{"formula": "ZnCd2O3", "sg": "Cmc21", "xc": "hybrid DFT (HSE06)", "harmonic mean of the directional hole effective masses [m_e]": 0.517, "ΔE_mix vs. P63mc ZnO and P63mc CdO [meV/atom]": 3.575}
{"formula": "Cu1 O2 Rb5 Te1", "sg": "P4/mmm", "xc": "LAK", "remark": "doubtful", "harmonic mean of the directional hole effective masses [m_e]": 2.943}
{"formula": "Pb1 S3 Se1 Sn2 Zn1", "sg": "Cm", "xc": "hybrid DFT (HSE06)", "remark": "doubtful", "harmonic mean of the directional hole effective masses [m_e]": 0.635}
{"formula": "Li4OI2", "sg": "I4/mmm", "xc": "MS-PBEl", "remark": "doubtful: it relaxed to a cell whose proportions differ from the given one's by over 8%", "harmonic mean of the directional hole effective masses [m_e]": 1.691}
{"formula": "Ga1 N4 P1 Zn2", "sg": "I-4", "xc": "DFT-PBEsol", "harmonic mean of the directional hole effective masses [m_e]": 0.999, "G_VRH [GPa]": 104.5, "Young's modulus (Voigt–Reuss–Hill average) [GPa]": 266.1, "elastic modulus C11 [GPa]": 287.0, "elastic modulus C12 [GPa]": 140.8}
{"formula": "Cd1 H6 Ru1 Sr1", "sg": "Cm", "xc": "rev-vdW-DF2", "remark": "doubtful", "harmonic mean of the directional hole effective masses [m_e]": 6.364}
{"formula": "Pt1 S6 Sn1 Ti1", "sg": "P3m1", "xc": "DFT (LDA)", "remark": "doubtful: the gap is so narrow that the bands may be inverted", "harmonic mean of the directional hole effective masses [m_e]": 1.428}
{"formula": "Al5PSb4", "sg": "R3m", "xc": "DFT (LDA)", "harmonic mean of the directional hole effective masses [m_e]": 0.199}
{"formula": "Al1 As1 Te1 Zn1", "sg": "R3m", "xc": "DFT (LDA)", "harmonic mean of the directional hole effective masses [m_e]": 0.207}
{"formula": "Cl6 Hg1 Na2 Sn1", "sg": "R3", "xc": "DFT (r2SCAN)", "harmonic mean of the directional hole effective masses [m_e]": 1.354}
{"formula": "Cs1 Lu1 O2", "sg": "P63/mmc", "xc": "r²SCAN+D3(BJ)-ATM", "harmonic mean of the directional hole effective masses [m_e]": 1.230}
{"formula": "magnesite (MgCO3)", "sg": "R-3c", "xc": "DFT (LDA)", "harmonic mean of the directional hole effective masses [m_e]": 2.837}